Relaxed structures from a DFT study of these cases:
- the reaction Ba* + TMEDA(g) → Ba(TMEDA)* (TMEDA = tetramethylethylenediamine) at a top Ba atom (originally bonded to 7 F) on BaF2(111)
- the reaction Ba(TMEDA)* + 2 F* → Ba vacancy + BaF2(TMEDA)(g) (TMEDA = tetramethylethylenediamine) at a top Ba atom (originally bonded to 7 F) on BaF2(111)
- the reaction Ba* + 2 F* → Ba vacancy + BaF2(g) at a top Ba atom (originally bonded to 7 F) on BaF2(111)
- the reaction Ba* + 2 F* + TMEDA(g) → Ba vacancy + BaF2(TMEDA)(g) (TMEDA = tetramethylethylenediamine) at a top Ba atom (originally bonded to 7 F) on BaF2(111)
- the etch reaction BaF2(s) + TMEDA(g) → BaF2(TMEDA)(g) (TMEDA = tetramethylethylenediamine) of bulk BaF2 (Fm-3m)
- a top Ba atom (originally bonded to 7 F) carrying 1 TMEDA (TMEDA = tetramethylethylenediamine) on BaF2(111)

They can include metastable forms and reference structures, such as a clean host or a free molecule. Learned potentials proposed many of the starting structures, and made any amorphous part.

A slab (Ba27C6F54H16N2), relaxed in r2SCAN+rVV10 with the first 18 atoms held:
105
Lattice="13.0726 0 0 6.5363 11.3212 0 0 0 27.5" pbc="T T F"
F 0 -0.001 6
F 4.357 -0.001 6
F 8.715 -0.001 6
F 2.179 3.773 6
F 6.536 3.773 6.001
F 10.894 3.773 6.001
F 4.357 7.547 6.001
F 8.715 7.547 6.001
F 13.072 7.547 6
Ba 4.357 2.515 6.801
Ba 8.715 2.515 6.802
Ba 13.072 2.515 6.801
Ba 6.536 6.289 6.801
Ba 10.893 6.289 6.801
Ba 15.251 6.289 6.801
Ba 8.715 10.063 6.801
Ba 13.072 10.063 6.801
Ba 17.43 10.063 6.801
F 2.179 1.256 7.704
F 6.535 1.258 7.713
F 10.893 1.258 7.705
F 4.358 5.031 7.714
F 8.714 5.029 7.711
F 13.071 5.031 7.704
F 6.535 8.806 7.705
F 10.895 8.806 7.7
F 15.251 8.804 7.708
F 4.357 2.516 9.439
F 8.713 2.513 9.438
F 13.072 2.513 9.434
F 6.538 6.289 9.439
F 10.892 6.288 9.437
F 15.249 6.286 9.438
F 8.717 10.062 9.434
F 13.076 10.067 9.437
F 17.427 10.065 9.434
Ba 2.18 1.253 10.34
Ba 10.893 1.256 10.343
Ba 13.07 5.028 10.34
Ba 6.529 8.805 10.345
Ba 10.902 8.81 10.331
Ba 15.254 8.8 10.347
Ba 6.534 1.268 10.359
Ba 4.364 5.034 10.365
Ba 8.706 5.022 10.357
F 8.724 7.552 11.238
F 17.429 7.552 11.245
F 4.358 0 11.264
F 13.072 0.004 11.255
F 2.175 3.765 11.251
F 6.533 3.773 11.275
F 10.893 3.767 11.256
F 13.071 7.543 11.255
F 15.248 11.318 11.259
F 2.181 1.236 12.985
F 6.525 1.257 13.013
F 10.895 1.25 12.985
F 4.347 5.019 13.015
F 8.735 5.014 13.003
F 13.055 5.02 12.981
F 6.536 8.841 12.981
F 10.916 8.817 12.974
F 15.242 8.802 12.999
Ba 8.742 7.567 13.841
Ba 4.36 0 13.901
Ba 2.174 3.748 13.871
Ba 10.893 3.763 13.887
Ba 13.066 7.539 13.879
Ba 17.433 7.565 13.927
Ba 15.245 11.313 13.883
Ba 19.606 11.319 13.894
Ba 6.52 3.783 13.97
F 6.587 6.341 14.526
F 8.734 2.47 14.717
F 13.073 2.507 14.709
F 15.214 6.234 14.654
F 10.887 6.286 14.717
F 13.075 10.049 14.736
F 8.718 10.056 14.721
F 4.325 2.496 14.758
F 17.418 10.102 14.754
H 8.417 5.059 16.433
H 4.171 5.491 16.588
H 15.412 7.059 16.63
H 6.636 6.492 16.659
H 15.771 8.794 16.749
H 8.242 3.339 16.805
N 6.493 4.48 17.026
N 4.351 7.528 16.953
C 7.943 4.342 17.111
C 16.005 7.807 17.156
C 4.643 6.141 17.336
H 17.921 9.506 17.327
C 6.139 5.853 17.387
H 6.202 8.389 17.494
H 6.165 2.496 17.593
C 5.137 8.516 17.682
H 4.765 3.55 17.776
C 5.848 3.498 17.887
H 8.318 4.539 18.13
H 15.738 7.802 18.226
H 4.174 5.905 18.308
H 6.532 6.091 18.392
H 4.964 8.464 18.771
H 6.106 3.647 18.95

A slab (Ba27C6F54H16N2), relaxed in r2SCAN+rVV10 with the first 18 atoms held:
105
Lattice="13.0726 0 0 6.5363 11.3212 0 0 0 27.5" pbc="T T F"
F 0 -0.001 6
F 4.357 -0.001 6
F 8.715 -0.001 6
F 2.179 3.773 6
F 6.536 3.773 6.001
F 10.894 3.773 6.001
F 4.357 7.547 6.001
F 8.715 7.547 6.001
F 13.072 7.547 6
Ba 4.357 2.515 6.801
Ba 8.715 2.515 6.802
Ba 13.072 2.515 6.801
Ba 6.536 6.289 6.801
Ba 10.893 6.289 6.801
Ba 15.251 6.289 6.801
Ba 8.715 10.063 6.801
Ba 13.072 10.063 6.801
Ba 17.43 10.063 6.801
F 2.179 1.259 7.699
F 6.536 1.256 7.707
F 10.893 1.257 7.708
F 4.357 5.033 7.716
F 8.715 5.03 7.704
F 13.072 5.031 7.705
F 6.535 8.803 7.712
F 10.893 8.805 7.699
F 15.252 8.804 7.711
F 4.361 2.521 9.439
F 8.716 2.513 9.436
F 13.069 2.516 9.434
F 6.537 6.287 9.439
F 10.894 6.287 9.434
F 15.25 6.288 9.437
F 8.711 10.063 9.436
F 13.075 10.061 9.435
F 17.429 10.063 9.436
Ba 2.177 1.265 10.331
Ba 6.543 1.252 10.348
Ba 8.716 5.028 10.341
Ba 13.073 5.029 10.343
Ba 10.894 8.805 10.333
Ba 10.889 1.253 10.351
Ba 4.358 5.045 10.367
Ba 6.523 8.798 10.361
Ba 15.259 8.801 10.357
F 4.351 0.004 11.236
F 8.715 7.543 11.245
F 0.003 0.001 11.25
F 6.536 3.771 11.257
F 10.896 3.772 11.258
F 15.252 3.78 11.263
F 13.071 7.543 11.253
F 17.423 7.552 11.278
F 15.255 11.311 11.272
F 2.177 1.279 12.97
F 6.543 1.256 12.988
F 10.892 1.264 12.989
F 4.355 5.044 13.026
F 8.729 5.017 12.98
F 13.07 5.027 12.986
F 6.535 8.801 13.01
F 10.883 8.803 12.966
F 15.251 8.788 13.008
Ba 0.015 0.011 13.875
Ba 4.334 0.015 13.853
Ba 6.547 3.753 13.876
Ba 10.894 3.766 13.893
Ba 15.252 3.783 13.897
Ba 8.73 7.549 13.864
Ba 13.067 7.539 13.879
Ba 15.267 11.286 13.929
Ba 17.398 7.574 13.996
F 13 10.077 14.612
F 4.362 2.517 14.716
F 8.719 2.501 14.735
F 13.078 2.52 14.715
F 6.595 6.261 14.667
F 10.895 6.29 14.708
F 8.719 10.062 14.707
F 17.489 10.129 14.698
F 15.2 6.266 14.766
H 6.446 7.874 16.327
H 5.419 5.821 16.462
H 13.756 11.275 16.523
H 13.115 9.116 16.643
H 5.64 9.364 16.848
H 14.247 7.78 16.937
H 8.856 0.473 17.015
N 4.498 7.612 17.028
N 15.061 9.718 17.027
H 3.751 5.657 17.069
C 5.781 8.308 17.075
C 4.703 6.175 17.205
C 13.961 8.788 17.246
C 14.585 11.083 17.208
H 16.958 10.195 17.719
C 16.154 9.501 17.977
C 16.689 8.085 18.095
H 6.263 8.21 18.064
H 5.096 5.936 18.208
H 15.858 7.382 18.175
H 14.225 11.266 18.237
H 13.644 8.753 18.304
H 15.808 9.779 18.993
H 17.23 8.027 19.058

A slab (Ba27C6F54H16N2), relaxed in r2SCAN+rVV10 with the first 18 atoms held:
105
Lattice="13.0726 0 0 6.5363 11.3212 0 0 0 27.5" pbc="T T F"
F 0 -0.001 6
F 4.357 -0.001 6
F 8.715 -0.001 6
F 2.179 3.773 6
F 6.536 3.773 6.001
F 10.894 3.773 6.001
F 4.357 7.547 6.001
F 8.715 7.547 6.001
F 13.072 7.547 6
Ba 4.357 2.515 6.801
Ba 8.715 2.515 6.802
Ba 13.072 2.515 6.801
Ba 6.536 6.289 6.801
Ba 10.893 6.289 6.801
Ba 15.251 6.289 6.801
Ba 8.715 10.063 6.801
Ba 13.072 10.063 6.801
Ba 17.43 10.063 6.801
F 2.179 1.258 7.703
F 6.536 1.255 7.7
F 10.893 1.258 7.704
F 4.356 5.032 7.711
F 8.716 5.031 7.706
F 13.073 5.031 7.704
F 6.536 8.804 7.715
F 10.893 8.806 7.708
F 15.252 8.805 7.712
F 4.357 2.517 9.437
F 8.713 2.514 9.433
F 13.071 2.517 9.433
F 6.536 6.288 9.438
F 10.897 6.29 9.434
F 15.251 6.291 9.438
F 8.714 10.066 9.438
F 13.074 10.057 9.437
F 17.432 10.063 9.439
Ba 6.537 1.249 10.33
Ba 2.178 1.261 10.34
Ba 10.89 1.259 10.34
Ba 8.718 5.037 10.346
Ba 13.072 5.033 10.343
Ba 10.887 8.803 10.348
Ba 4.356 5.044 10.358
Ba 6.537 8.798 10.366
Ba 15.262 8.801 10.358
F 6.537 3.764 11.238
F 8.719 7.544 11.25
F 4.355 0 11.254
F 13.068 0.006 11.251
F 10.899 3.772 11.255
F 15.249 3.776 11.256
F 4.362 7.551 11.276
F 13.073 7.551 11.258
F 15.251 11.32 11.261
F 6.534 1.233 12.973
F 2.179 1.277 12.981
F 10.877 1.268 12.982
F 4.339 5.025 13.004
F 8.744 5.015 12.985
F 13.07 5.032 12.982
F 6.535 8.817 13.02
F 10.893 8.81 13.001
F 15.259 8.813 13.011
Ba 6.539 3.74 13.846
Ba 4.354 0.006 13.878
Ba 13.054 0.018 13.874
Ba 10.896 3.774 13.893
Ba 15.247 3.779 13.885
Ba 8.729 7.531 13.937
Ba 13.072 7.554 13.881
Ba 15.248 11.32 13.896
Ba 4.379 7.562 13.971
F 6.553 6.214 14.559
F 4.36 2.517 14.716
F 8.712 2.513 14.717
F 13.07 2.522 14.714
F 15.21 6.294 14.714
F 8.684 10.122 14.665
F 13.06 10.067 14.728
F 17.425 10.107 14.744
F 10.939 6.275 14.752
H 4.496 5.429 16.52
H 7.129 8.808 16.598
H 9.426 9.513 16.592
H 6.66 6.18 16.706
H 10.703 8.283 16.726
H 16.206 6.507 16.845
N 5.035 7.385 17.039
N 8.753 7.568 16.961
C 9.747 8.623 17.132
C 4.141 6.24 17.164
C 7.428 8.067 17.35
H 10.165 6.099 17.353
C 6.383 6.958 17.416
H 8.498 5.557 17.552
H 16.614 8.752 17.557
C 9.178 6.392 17.712
H 18.255 9.365 17.728
C 17.626 8.486 17.864
H 4.102 5.857 18.198
H 9.894 8.876 18.196
H 7.487 8.597 18.317
H 6.368 6.519 18.431
H 9.239 6.593 18.796
H 17.609 8.222 18.936

A slab (Ba27C6F54H16N2), relaxed in r2SCAN+rVV10 with the first 18 atoms held:
105
Lattice="13.0726 0 0 6.5363 11.3212 0 0 0 27.5" pbc="T T F"
F 0 -0.001 6
F 4.357 -0.001 6
F 8.715 -0.001 6
F 2.179 3.773 6
F 6.536 3.773 6.001
F 10.894 3.773 6.001
F 4.357 7.547 6.001
F 8.715 7.547 6.001
F 13.072 7.547 6
Ba 4.357 2.515 6.801
Ba 8.715 2.515 6.802
Ba 13.072 2.515 6.801
Ba 6.536 6.289 6.801
Ba 10.893 6.289 6.801
Ba 15.251 6.289 6.801
Ba 8.715 10.063 6.801
Ba 13.072 10.063 6.801
Ba 17.43 10.063 6.801
F 2.179 1.257 7.707
F 6.536 1.257 7.707
F 10.893 1.258 7.707
F 4.357 5.031 7.71
F 8.716 5.03 7.704
F 13.071 5.03 7.704
F 6.536 8.805 7.709
F 10.893 8.805 7.704
F 15.251 8.805 7.709
F 4.357 2.515 9.437
F 8.715 2.514 9.437
F 13.072 2.514 9.437
F 6.54 6.287 9.435
F 10.893 6.29 9.436
F 15.247 6.287 9.435
F 8.714 10.064 9.436
F 13.072 10.064 9.436
F 17.43 10.067 9.436
Ba 2.178 1.256 10.347
Ba 6.535 1.256 10.347
Ba 10.893 1.257 10.348
Ba 8.716 5.03 10.345
Ba 13.071 5.031 10.344
Ba 10.893 8.809 10.342
Ba 4.357 5.036 10.352
Ba 6.531 8.803 10.352
Ba 15.256 8.803 10.352
F 4.357 7.548 11.233
F 0 0 11.264
F 4.357 0.002 11.263
F 8.714 0 11.264
F 2.177 3.771 11.258
F 6.537 3.771 11.257
F 10.894 3.771 11.259
F 8.716 7.549 11.255
F 13.07 7.549 11.254
F 2.181 1.254 12.992
F 6.533 1.254 12.992
F 10.893 1.257 12.991
F 4.357 5.028 13.003
F 8.724 5.027 12.982
F 13.062 5.027 12.981
F 6.536 8.81 13
F 10.893 8.817 12.984
F 15.251 8.81 13
Ba 0 0 13.898
Ba 4.357 0.002 13.9
Ba 8.714 0 13.898
Ba 6.542 3.769 13.887
Ba 10.894 3.773 13.894
Ba 15.245 3.77 13.885
Ba 4.357 7.549 13.934
Ba 8.723 7.552 13.883
Ba 13.063 7.552 13.882
F 4.358 2.519 14.716
F 8.713 2.514 14.706
F 13.073 2.515 14.706
F 6.593 6.269 14.693
F 10.894 6.292 14.7
F 15.193 6.269 14.692
F 8.716 10.063 14.713
F 13.071 10.063 14.713
F 17.43 10.097 14.745
H 3.479 5.529 16.503
H 5.249 5.531 16.528
N 4.358 7.364 16.834
H 6.435 7.497 16.927
H 15.353 7.497 16.915
H 5.572 9.051 16.944
H 16.217 9.051 16.931
H 3.16 3.252 17.009
C 4.356 5.912 17.034
H 5.65 3.296 17.08
C 5.562 8.023 17.318
C 16.224 8.025 17.308
C 3.171 3.307 18.112
C 5.565 3.336 18.181
H 2.271 3.825 18.449
H 5.629 8.062 18.415
H 16.151 8.067 18.406
H 3.132 2.28 18.483
H 5.598 2.305 18.54
C 4.334 5.417 18.487
H 6.432 3.865 18.58
N 4.346 3.966 18.648
H 3.44 5.793 18.993
H 5.199 5.812 19.028

A molecule (BaC6F2H16N2), relaxed in r2SCAN+rVV10:
27
BaC6F2H16N2
Ba -0.65 -1.58 1.838
F 0.366 -0.719 3.682
F 0.6 -2.857 0.41
N 0.921 0.622 0.914
C 2.188 -0.101 1.051
C 0.912 1.769 1.819
C 0.677 1.017 -0.474
C 0.099 -0.115 -1.307
N -1.243 -0.531 -0.872
C -2.243 0.496 -1.137
C -1.606 -1.771 -1.559
H 2.302 -0.404 2.093
H 2.183 -0.998 0.431
H 3.041 0.536 0.77
H -0.043 2.294 1.739
H 1.718 2.482 1.586
H 1.027 1.404 2.839
H 1.604 1.37 -0.954
H -0.007 1.868 -0.47
H 0.078 0.193 -2.367
H 0.74 -0.996 -1.228
H -3.227 0.13 -0.839
H -2.035 1.401 -0.567
H -2.289 0.761 -2.206
H -2.594 -2.099 -1.226
H -1.65 -1.634 -2.652
H -0.869 -2.538 -1.316

A molecule (BaC6F2H16N2), relaxed in r2SCAN+rVV10:
27
BaC6F2H16N2
Ba 0.81 -1.29 1.994
F -1.094 -1.487 3.218
F 1.168 -2.723 0.245
N 1.362 0.836 -0.06
C 2.375 0.027 -0.742
C 1.93 2.13 0.306
C 0.188 1.035 -0.921
C -0.694 -0.195 -1.052
N -1.248 -0.645 0.221
C -2.169 0.311 0.826
C -1.906 -1.942 0.063
H 1.996 -0.977 -0.939
H 3.253 -0.072 -0.098
H 2.7 0.499 -1.683
H 1.19 2.724 0.845
H 2.258 2.703 -0.576
H 2.798 1.984 0.951
H -0.39 1.863 -0.507
H 0.505 1.349 -1.93
H -1.497 0.039 -1.774
H -0.121 -1.029 -1.463
H -2.518 -0.104 1.77
H -3.029 0.522 0.169
H -1.664 1.254 1.04
H -2.254 -2.276 1.042
H -1.182 -2.661 -0.323
H -2.766 -1.878 -0.621
